{"formula": "Si (elemental silicon)", "case": "defect pair of Cr in an interstitial position and a substitutional B impurity, N↑ − N↓ equivalent to 4 μB at q = +1 and 5 μB at q = 0", "xc": "DD-r2SCAN", "mass-weighted atomic displacement between the relaxed +1 and 0 charge states [amu^½ Å]": 0.64, "largest atom displacement on changing charge state, +1/0 [Å]": 0.04}